Computed values

Compound	Case	Theory	Shortest bond length from Ti to the ligand's carbonyl O [Å]	Longest bond length from Ti to the ligand's carbonyl O [Å]	d_min(Ti–OH2) [Å]	Longest Ti–OH2 bond length [Å]
aqueous [Ti(C₅H₇O₂)(H₂O)₄]²⁺ ion	octahedral, doublet, ligand bound by 2 carbonyl O; ligand, in any protonation state: acetylacetonate	B3LYP-D4/C-PCM with no outer waters	1.941	1.952	2.085	2.126